Simulation summary

r²SCAN+rVV10 gives Ca₃LaY₂Te₆ in C2/m, monoclinic a La 5d orbital occupancy per atom of 2.3, a La 4f orbital occupancy per atom of 0.2, a barycentre of the filled part of the La 4f band referenced to the Fermi energy of -2.58 eV, an Y 4d orbital occupancy per atom of 2.2, a Te 5s orbital occupancy per atom of 1.7 and a barycentre of the filled part of the Te 5s band referenced to the Fermi energy of -12.52 eV.
DFT (r2SCAN) gives ZrMnAs in I4/mmm, tetragonal a zirconium electric field gradient (V_zz) of -5.06 ×10²¹ V/m², a η_Q(Zr) of 0.00, a magnitude of C_Q(Zr) of 21.5 MHz, a highest ν_NQR(Zr) of 6.46 MHz, a manganese electric field gradient (V_zz) of -3.28 ×10²¹ V/m² and a η_Q(Mn) of 0.42.
hybrid DFT (HSE06) gives BaNd₂O₄ in Pnma, orthorhombic (remark: 4f levels left out) a computed band gap of 4.54 eV.
r²SCAN+rVV10 gives C₇H₃ClN₄ in P2₁/c, monoclinic an energy above the hull (EAH) of 394 meV atom⁻¹, a cohesive energy per atom of 5.27 eV/atom and a density ρ of 1.65 g/cm³.